Simulation summary

Fe5CoPtNi in P4/mmm was studied in r2SCAN, where its density of states within about 0.2 eV of the Fermi level equals 0.810 states/eV per atom, its spin polarisation near the Fermi level equals -64.31 % and its largest spin moment on one atom equals 3.013 μB.

Within LDA, AlBP2 in P-6m2 is found to have a density of states within about 0.4 eV of the Fermi level of 0.316 states/eV per atom.